First-principles data

According to HSE06, a Ge vacancy near the interface of SiO2 on Si0.75Ge0.25(110) strained to Si (4.6 Å into the Si0.75Ge0.25 from interface 2, at a site bonded to 4 Si) (remark: one site in one model; a metastable level; the defect moves or rebonds away from this site; a nearby site is lower; a lower state of another sort isn't counted; this method missed its lab check; includes rebonding) has a position of the vertical +1 → 0 level above the top of the valence band of Si₀.₇₅Ge₀.₂₅ of 0.11 eV and a 1D configuration coordinate offset ΔQ, charge states +1/0 of 14.8 amu^½ Å.